Simulation summary

* Cu_2 on TiN(111) whose next N layer is fully replaced by F, before reaction with the surface: r2SCAN+rVV10 (remark: this method missed its lab check; an idealized termination) energy of the heaped or upright form less the flat-lying form -0.22 eV
* supported Au4 cluster on the bare (10$\bar{1}$0) facet of ZnO in the wurtzite (B4) structure, before reaction with the surface: rev-vdW-DF2 (remark: the same calculation in r2SCAN+rVV10 missed its lab check; a larger cell may hold a lower, longer shape) energy of the heaped or upright form less the flat-lying form 0.08 eV